Computed values

evGW0@r²SCAN gives Rb₂TlI₃ [Immm] (biaxially strained by +1.5% in the (001) plane, cell otherwise fixed) a calculated energy band gap of 5.7 eV.
PBEsol on HSE06 bands + SOC predicts that ScAl3N4 [Pm] (+1% biaxial strain in the (100) plane) has a 300 K electron mobility averaged over x, y and z of 418.2 cm²/(V s), a directionally averaged electron mobility in the plane of the applied strain at room temperature of 517.2 cm²/(V s) and a cross-plane electron mobility (normal to the strained plane, 300 K) of 220.1 cm²/(V s).
r²SCAN+rVV10 predicts that SbS₂ [C2/m] (remark: doubtful: it includes the strain energy of another functional's geometry) has a ΔH_f of -0.3 eV atom⁻¹.
DD-RSH-CAM gives CsRb₂WO₃F₃ [R3] a calculated energy band gap of 8.9 eV.
rVV10 predicts that InAlGa₂TeSe₃ [Cm] has a ΔH_f of -0.5 eV atom⁻¹.
DFT-r2SCAN predicts that Cs₂AgAuTe₂ [P6̄m2] (uniaxial strain ∥ [0001]: +1%, transverse dimensions constant) has an average nearest-neighbour interatomic distance of 3.167 Å, a shortest bond length from Te to its first coordination sphere of 2.770 Å and a longest Te bond length in the first coordination shell of 2.770 Å.
DFT-HSE06 predicts that Zn₃Ag [Cmmm] (remark: doubtful: it includes the strain energy of another functional's geometry) has a ΔH_f of 0.0 eV atom⁻¹. When Zn3Ag (P63/mmc) is measured, the formation enthalpy is -21.8 kJ/mol (298 K).
DFT-HSE06 gives CsSbTe₂ [R3m] a calculated E_g^dir of 1.650 eV.
DFT-r2SCAN gives Mg₅ZnO₆ [P4̄m2] (at 3 GPa) a relative volume variation of -2.635 %.
DFT-r2SCAN predicts that TaIr [Cmcm] has a unit-cell edge length a of 2.954 Å, a b of 10.10 Å, a c of 4.398 Å, a crystallographic density D_x of 18.90 g cm⁻³ and an average nearest-neighbour interatomic distance of 2.617 Å.
DFT (LDA) gives SrNiGe₃ [I4mm] a ΔH_f of -0.6 eV atom⁻¹.
r²SCAN+rVV10 predicts that tungsten(IV) oxide [I4/mmm] has a ΔH_f of -1.6 eV atom⁻¹. When WO2 (P21/c) is measured, the formation enthalpy is -570 kJ/mol (298 K).
PET-OMAD-S+D3(BJ) (machine-learned potential) gives Ag₂Hg₂P₂Se₇S [P1] a Voigt–Reuss–Hill shear modulus of 19.30 GPa, an E_VRH of 50.75 GPa, a maximum phonon frequency at Γ (simulation cell) of 477.4 cm-1, a ΔH_mix relative to AgHgPS₄ (Pc) and AgHgPSe₄ (Pc) of 2.659 meV atom⁻¹, a Poisson's ratio ν_H in the Hill approximation of 0.314 and a longitudinal sound velocity v_l (polycrystalline) of 3.255 km/s.
AM05 predicts that BaO₃ [Aea2] (at 2.5 GPa) has a calculated energy band gap of 2.6 eV.
DFT-r2SCAN predicts that Al₅AsSb₄ [R3m] (at 3 GPa) (remark: without LO-TO splitting) has a maximum zone-center phonon frequency (no LO-TO splitting) of 377 cm-1.
rVV10 predicts that Hf3S5Te [R3] has a cell volume per atom of 25 Å^3/atom.
DFT (LDA) gives 2H-vanadium(IV) telluride a lowest optical phonon frequency at Γ (imaginary shown as negative) of 26.78 cm-1.
MACE-MPA-0+D3(BJ) (machine-learned potential) gives Al₄S₄BrClI₂ [P1] (remark: without LO-TO splitting) a maximum zone-center phonon frequency (no LO-TO splitting) of 533 cm-1.
MS0 gives ZrAuCl₆ [P1̄] (remark: doubtful: it includes the strain energy of another functional's geometry) a ΔH_f of -1.2 eV atom⁻¹.
DFT-PBEsol predicts that RbAcSeTe [R3m] has a Voigt–Reuss–Hill shear modulus of 15.86 GPa, an E_VRH of 40.03 GPa, a single-crystal elastic constant C11 of 54.57 GPa, a single-crystal elastic constant C12 of 17.23 GPa and a single-crystal elastic constant C13 of 17.86 GPa.
DFT-PBEsol gives RbLiSnCl₆ [P312] (-1.6% (0001) biaxial strain) a cell volume per atom of 29 Å^3/atom.
DD-RSH-CAM gives CsGaSbH [P3m1] a calculated E_g^dir of 1.220 eV.
DFT-PBEsol gives Na2ScO6I [R-3] a ΔH_f of -1.8 eV atom⁻¹.
HSEsol predicts that L12 NiAu3 [Pm-3m] (remark: doubtful: it includes the strain energy of another functional's geometry) has an energy difference ΔE with respect to the P4/mmm phase of 49.97 meV atom⁻¹.